| Compound | Symmetry | System | Theory | Remark | Result |
|---|---|---|---|---|---|
| YPd | Cmcm, #63 | +2.4% [010] uniaxial strain, lateral dimensions fixed | r²SCAN | without LO-TO splitting | highest-frequency Γ mode without LO–TO splitting 156 cm⁻¹ |
| Cu$_{5}$In | P$\bar{6}$2m, #189 | - | r²SCAN+rVV10 | - | V/N 12.8 Å³ per atom |
| ordered HgSe$_{0.75}$Te$_{0.25}$ | Amm2, #38 | - | BEEF-vdW | - | enthalpy of formation -0.06 eV atom⁻¹ |
| ordered Ga$_{0.25}$Al$_{0.75}$N | P3m1, #156 | - | HSE06+BSE | - | BSE refractive index at 589 nm 2.229 |